SiO2(101) (α-cristobalite, 4.9 single silanols/nm²), band of the rock of CH3 bonded to C (the 3rd highest in wavenumber of 3 such; one mode per cell) at the reacting site after the step O-H* + Mo(NtBu)2(NMe2)2 → O-Mo(NtBu)2(NMe2)* + HNMe2, cell area 1.6 nm²; r2SCAN+rVV10 (remark: the product may have lower forms; less sure, as it couples to atoms that were held); contribution of the assigned motion to the band 15 %